First-principles data

When a two-dimensional structure of SiC (P-6m2, no. 187) (layer count 3) is calculated with LDA, the IP is 5.2 eV. In the lab, SiC (cubic, F-43m) shows an ionisation energy of 7 eV (photoemission threshold).
When a two-dimensional structure of GeSb2Se4 is calculated with vdW-DF-C09, the theoretical energy of the lowest unoccupied state relative to the highest occupied state is 0.069 eV.
We ran PBE on Sc2ZnGeO6 (R3) and found that its formation energy is -2.5 eV/atom.
We ran PBEsol on a (0001) surface slab of Te (~14 Å thick) and found that its E_vac − EF is 4.7 eV.
When Sc2InAlN4 (Pmmm) is calculated with PBEsol, the formation energy is -1.5 eV/atom.
We ran r2SCAN on the (110) surface of cubic Li2S (8.1 Å thick) and found that its IP is 5.6 eV.
When Ga2AlP3 (Imm2, no. 44) is calculated with PBE, the lattice parameter a is 3.897 Å, the lattice parameter b is 11.68 Å, the c is 5.503 Å, the ρ is 3.437 g/cm3, the average nearest-neighbor distance ⟨dNN⟩ is 2.382 Å and the minimum nearest-neighbour distance is 2.381 Å.
When the (11-20) surface of Cd2SSe (P3m1, no. 156) (6.4 Å thick) is calculated with HSE06, the theoretical min. direct gap is 2.770 eV.